Computed values

According to r2SCAN+rVV10 shifted to the HSE06 gap, TlPbSCl (P3m1) has a calculated optical absorption onset relative to Eg of 0.37 eV, a direct absorption edge (α = 10 μm⁻¹) of 2.98 eV, an absorption coefficient at 589 nm from direct transitions of 1.5 per μm and a photovoltaic efficiency limit of a 0.5 μm film from direct optical transitions of 18.9 %.
At the DFT-r2SCAN level, CaGa8 (I4/mmm) shows a resistivity–mean free path product along the worst axis of 14.1 ×10⁻¹⁶ Ω m².
According to r2SCAN+rVV10, Ra2TeS (R-3m) has a main component Vzz of the EFG tensor at Ra of 1.69 ×10²¹ V/m², a η of the EFG at Ra of 0.00, a main component Vzz of the EFG tensor at Te of 3.97 ×10²¹ V/m², a η of the EFG at Te of 0.00, a main component Vzz of the EFG tensor at S of -0.77 ×10²¹ V/m² and a η of the EFG at S of 0.00.
At the DFT-HSE06 level, melilite Sr2CoSi2O7 shows a calculated VBM–CBM gap of 4.52 eV.
At the r2SCAN+U level, NbV2O6 (P1) shows an electron density-of-states effective mass of 5.6 m0, a NC (300 K) of 3.3e+20 cm⁻³, a CB1–CB2 separation within the CBM spin channel of 0.14 eV, a hole effective mass mp* of 23 m0, a hole density-of-states effective mass of 23 m0 and an effective density of states for holes at T = 300 K of 2.8e+21 cm⁻³.
At the DFT-r2SCAN level, CoRhPt6 (P4/mmm) (remark: metallic, and in good metals electrons carry most of the heat) shows a ratio of bulk modulus to shear modulus of 2.56, a vl of 4.47 km/s, a vt of 2.26 km/s, a Debye velocity of 2.54 km/s, a Debye temperature of 308 K and a minimum phonon thermal conductivity of 0.83 W/m-K.
At the r2SCAN+U level, KVO(PO4) (P212121) shows an elastic constant C11 of 72.9 GPa, an elastic constant C12 of 17.7 GPa, an elastic constant C13 of 22.6 GPa, an elastic constant C22 of 56.3 GPa, an elastic constant C23 of 40.1 GPa and an elastic constant C33 of 74.1 GPa.
According to DFT-r2SCAN, Sc2Ni4GaGe3 (P-4m2) has a magnetization of 0.063 T and a spin polarization at the Fermi level of -4 %.